Simulation summary

compound  system  method  remark  result
clean Mo(110) surface  Si atom (bonded to 3 H, and to 3 Mo of the surface) of intact adsorbed Si2H6, 0.89 nm⁻² coverage  PBEsol ΔSCF on r2SCAN+rVV10 geometries  not checked against measurements; partly dissociated, with a bond stretched by over 18%; at best metastable, as a reacted form is lower  Si 2p3/2 core-level shift relative to Si bonded to 3 H and one Si in gas-phase Si$_{2}$H$_{6}$ after adding the work function of the adsorbate-free surface -1.96 eV
β-Si3N4(0001) with 6.0 NH2 and 6.0 NH per nm²  Si atom (in C2H6ClSi; bonded to 2 C and Cl, and to N of the surface) of the adsorbed product of the step N-H* + SiMe3Cl → N-SiMe2Cl* + CH4, coverage 0.67 per nm²  PBEsol ΔSCF on r2SCAN+rVV10 geometries  not checked against measurements; the product may have lower forms  ΔE$_{B}$(Si 2p3/2) relative to Si bound to one Cl and 3 C in gaseous (CH3)3SiCl -1.50 eV
Ru(0001)-(2×2) with 0.25 ML of O in hcp sites  Si atom (in SiH; bonded to H, and to O and 2 Ru of the surface) of reacted SiH3 (split into SiH2 (on O and Ru) and H (on Ru)), 0.99 nm⁻² coverage  r2SCAN ΔSCF on r2SCAN+rVV10 geometries  not checked against measurements; other products may be lower  XPS chemical shift of Si 2p3/2 vs. Si bonded to 4 H in SiH$_{4}$(g) (adsorbate-free surface work function added) -2.16 eV; Si 2p3/2 BE shift due to initial-state effects, relative to Si with bonds to 4 H in SiH$_{4}$ vapor, with the adsorbate-free surface's WF added 1.27 eV; screening contribution to the Si 2p3/2 binding energy shift with respect to Si bound to 4 H in gaseous SiH$_{4}$, with the work function of the adsorbate-free surface added -3.43 eV
Ir(111)-(2×2) with 0.25 ML of O in fcc sites  Si atom (bonded to N and 3 C) of intact adsorbed SiMe3(NMe2), 0.98 nm⁻² coverage  RPBE ΔSCF on r2SCAN+rVV10 geometries  not checked against measurements; at best metastable, as a reacted form is lower; the hole is probably overscreened in this small cell  core-level Si 2p3/2 binding-energy shift (relative to Si bonded to N and 3 C in gaseous SiMe3(NMe2), after adding the adsorbate-free surface's work function) 0.16 eV
bare Cu(111)  Si atom (bonded to 2 Cl, and to 3 Cu of the surface) of intact adsorbed SiCl2, coverage 1.14 per nm²  RPBE ΔSCF on r2SCAN+rVV10 geometries  not checked against measurements; at best metastable, as a reacted form is lower  XPS chemical shift of Si 2p3/2 vs. Si bonded to 2 Cl in SiCl$_{2}$(g) (adsorbate-free surface work function added) -4.06 eV
amorphous InGaZnO4 with 6.9 OH per nm²  Si atom (in a molecule with no bond to the surface; bonded to N and 3 C; one of 2 alike) of intact adsorbed SiMe3(NHSiMe3), coverage 0.86 per nm²  PBEsol ΔSCF on r2SCAN+rVV10 geometries  not checked against measurements; one small patch, and a learned potential made the glass; the surface is metastable, as it has a lower form  core-level Si 2p3/2 binding-energy shift (relative to Si bonded to N and 3 C in gaseous SiMe3(NHSiMe3)) -0.51 eV
(101)-oriented α-cristobalite SiO$_{2}$ with a single-silanol surface concentration of 4.9 × 10¹⁴ cm⁻²  Si atom (in Cl5Si2; bonded to 2 Cl and Si, and to O of the surface) of the adsorbed product of the step O-H* + Si2Cl6 → O-Si(SiCl3)Cl2* + HCl (SiCl3 = trichlorosilyl), 0.61 nm⁻² coverage  HSE06 ΔSCF on r2SCAN+rVV10 geometries  not checked against measurements; the product may have lower forms  Si 2p3/2 core-level shift (CLS) from the line of Si with bonds to 3 Cl and to Si in gas-phase Si$_{2}$Cl$_{6}$ -0.53 eV
clean W(110) surface  Si atom (in C6H15O3Si; bonded to 3 O, and to W of the surface) of reacted Si(OEt)4 (split into C6H15O3Si (on W) and C2H5O (on W)), 0.88 nm⁻² coverage  RPBE ΔSCF on r2SCAN+rVV10 geometries  not checked against measurements; other products may be lower  core-level Si 2p3/2 binding-energy shift (relative to Si bonded to 4 O in gaseous Si(OEt)4, after adding the adsorbate-free surface's work function) -1.57 eV
clean Rh(111) surface  Si atom (in C4H12N2Si; bonded to 2 N, and to 3 Rh of the surface) of reacted SiH2(NMe2)2 (split into C4H12N2Si (on Rh) and 2 × H (on Rh)), 1.01 nm⁻² coverage  r2SCAN ΔSCF on r2SCAN+rVV10 geometries  not checked against measurements; other products may be lower  core-level Si 2p3/2 binding-energy shift (relative to Si bonded to 2 H and 2 N in gaseous SiH2(NMe2)2, after adding the adsorbate-free surface's work function) -1.25 eV; initial-state part of the Si 2p3/2 shift (relative to Si bonded to 2 H and 2 N in gaseous SiH2(NMe2)2, after adding the adsorbate-free surface's work function) 1.81 eV; final-state (screening) part of the Si 2p3/2 shift (relative to Si bonded to 2 H and 2 N in gaseous SiH2(NMe2)2, after adding the adsorbate-free surface's work function) -3.06 eV
TaN(100) (cubic, clean, distorted)  Si atom (bonded to N of the surface) of reacted SiH4 (split into SiH2 (on N and Ta) and 2 × H (on Ta)), 0.65 nm⁻² coverage  RPBE ΔSCF on r2SCAN+rVV10 geometries  not checked against measurements; the thin slab distorts; the surface is metastable, as it has a lower form; the slab is probably too thin, so it may be 0.4 eV off; other products may be lower  XPS chemical shift of Si 2p3/2 vs. Si bonded to 4 H in SiH$_{4}$(g) (adsorbate-free surface work function added) -3.12 eV
pristine RuAl(110)  Si atom (bonded to 3 Cl and Si; one of 2 alike) of intact adsorbed Si2Cl6, 1.00 nm⁻² coverage  RPBE ΔSCF on r2SCAN+rVV10 geometries  not checked against measurements; at best metastable, as a reacted form is lower  Si 2p3/2 core-level shift relative to Si bonded to 3 Cl and one Si in gas-phase Si$_{2}$Cl$_{6}$ after adding the work function of the adsorbate-free surface -1.86 eV
bare Si(100), with buckled dimers (p(2×2))  Si atom (bonded to 2 H and 2 I) of intact adsorbed SiH2I2, coverage 0.85 per nm²  PBEsol ΔSCF on r2SCAN+rVV10 geometries  not checked against measurements; at best metastable, as a reacted form is lower; less sure, as electrons probably drifted into a level that the hole pulls down  Si 2p3/2 core-level shift relative to Si bonded to 2 H and 2 I in gas-phase SiH$_{2}$I$_{2}$ -1.24 eV
clean Pt(111) surface  Si atom (in C3H9Si; bonded to 3 C, and to Pt of the surface) of the adsorbed product of the step SiMe3(NMe2) → SiMe3* + NMe2*, 0.94 nm⁻² coverage  PBEsol ΔSCF on r2SCAN+rVV10 geometries  not checked against measurements; the program warned about the relaxation's electronic state; the product may have lower forms  core-level Si 2p3/2 binding-energy shift (relative to Si bonded to N and 3 C in gaseous SiMe3(NMe2), after adding the adsorbate-free surface's work function) -0.79 eV
hydroxyl-covered (0001) face of alpha-Al$_{2}$O$_{3}$ bearing 15.3 bridged OH groups per square nanometre  Si atom (in C4H13N2Si; bonded to H and 2 N, and to O of the surface) of the adsorbed product of the step O-H* + SiH(NMe2)3 → O-SiH(NMe2)2* + HNMe2, 0.73 nm⁻² coverage  r2SCAN ΔSCF on r2SCAN+rVV10 geometries  not checked against measurements; the product may have lower forms  core-level Si 2p3/2 binding-energy shift (relative to Si bonded to H and 3 N in gaseous SiH(NMe2)3) -0.40 eV; initial-state part of the Si 2p3/2 shift (relative to Si bonded to H and 3 N in gaseous SiH(NMe2)3) 0.33 eV; final-state (screening) part of the Si 2p3/2 shift (relative to Si bonded to H and 3 N in gaseous SiH(NMe2)3) -0.73 eV
pristine MgO(100)  Si atom (in H9NSi3; bonded to 4 H and N, and to O of the surface) of reacted trisilylamine (rearranged), 0.71 nm⁻² coverage  HSE06 ΔSCF on r2SCAN+rVV10 geometries  not checked against measurements; other products may be lower  Si 2p3/2 binding energy shift relative to Si bonded to 3 H and N in gas-phase SiH$_{3}$(NSi$_{2}$H$_{6}$) -2.63 eV
bare NiSi(010), in the setting Pnma, whose b is the shortest axis  Si atom (in Cl4Si2; bonded to 2 Cl and Si, and to Ni of the surface) of reacted Si2Cl6 (split into Cl4Si2 (on Ni and Si) and 2 × Cl (on Si)), coverage 0.89 per nm²  PBEsol ΔSCF on r2SCAN+rVV10 geometries  not checked against measurements; the thin slab distorts; the surface is metastable, as it has a lower form; other products may be lower  Si 2p3/2 core-level shift relative to Si bonded to 3 Cl and one Si in gas-phase Si$_{2}$Cl$_{6}$ after adding the work function of the adsorbate-free surface -3.58 eV
pristine GaAs(110)  Si atom (bonded to N and 3 C) of intact adsorbed SiMe3(NMe2), 0.74 nm⁻² coverage  HSE06 ΔSCF on r2SCAN+rVV10 geometries  not checked against measurements  chemical shift of the silicon 2p3/2 binding energy relative to Si with one N and 3 C neighbours in N,N-dimethyltrimethylsilylamine vapour 0.39 eV
HfO$_{2}$($\bar{1}$11) (monoclinic, hydroxylated, 2.3 terminal OH nm⁻² + 2.3 bridging OH nm⁻²)  Si atom (bonded to O and 3 C) of intact adsorbed SiMe3(OEt), 0.76 nm⁻² coverage  HSE06 ΔSCF on r2SCAN+rVV10 geometries  not checked against measurements  core-level Si 2p3/2 binding-energy shift (relative to Si bonded to O and 3 C in gaseous SiMe3(OEt)) 0.18 eV
bare CoSi2(111), ending in a Si-Co-Si trilayer  Si atom (in Cl5Si2; bonded to 2 Cl and Si, and to Co of the surface) of reacted Si2Cl6 (split into Cl5Si2 (on Co) and Cl (on Co and Si)), coverage 0.91 per nm²  PBEsol ΔSCF on r2SCAN+rVV10 geometries  not checked against measurements; other products may be lower  Si 2p3/2 core-level shift relative to Si bonded to 3 Cl and one Si in gas-phase Si$_{2}$Cl$_{6}$ after adding the work function of the adsorbate-free surface -3.12 eV
pristine AlN(10$\bar{1}$0)  Si atom (bonded to 2 H and 2 Cl) of intact adsorbed SiH2Cl2, 1.08 nm⁻² coverage  HSE06 ΔSCF on r2SCAN+rVV10 geometries  not checked against measurements; at best metastable, as a reacted form is lower; less sure, as electrons probably drifted into a level that the hole pulls down  Si 2p3/2 core-level shift relative to Si bonded to 2 H and 2 Cl in gas-phase SiH$_{2}$Cl$_{2}$ -0.32 eV
hydroxylated monoclinic ZrO2(-111), with 4.5 bridging OH per nm²  Si atom (bonded to 3 C and Cl) of intact adsorbed SiMe3Cl, coverage 0.75 per nm²  PBEsol ΔSCF on r2SCAN+rVV10 geometries  not checked against measurements; at best metastable, as a reacted form is lower  ΔE$_{B}$(Si 2p3/2) relative to Si bound to one Cl and 3 C in gaseous (CH3)3SiCl -0.54 eV
pristine NiAl(110)  Si atom (bonded to 2 H, and to 2 Ni of the surface) of intact adsorbed SiH4, 1.08 nm⁻² coverage  PBEsol ΔSCF on r2SCAN+rVV10 geometries  not checked against measurements; partly dissociated, with a bond stretched by over 18%  XPS chemical shift of Si 2p3/2 vs. Si bonded to 4 H in SiH$_{4}$(g) (adsorbate-free surface work function added) -2.10 eV